{"compound": "Al-terminated NiAl(100) with N at the transition state for inward diffusion", "system": "between the most stable absorbed states of N at depths ≤ 2.15 Å and 2.15–4.3 Å, at 1.5 atoms/nm²", "method": "rev-vdW-DF2", "remark": "run without spin, though it may be magnetic", "greatest distance moved by a host atom [Å]": 0.47, "elastic energy of the host crystal [eV]": 1.16}
{"compound": "atomic H on the Cu(100) surface", "system": "the most weakly bound atom of an adsorbed layer of 10.2 H atoms/nm² (6 per cell), with the others left on the surface, most stable site", "method": "rev-vdW-DF2", "remark": "metastable, as a structure with another adatom moved lies lower", "largest H-induced displacement of a host atom (all H atoms in the cell combined) [Å]": 0.10, "substrate distortion energy E_dist per cell from all hydrogen atoms combined [eV]": 0.17}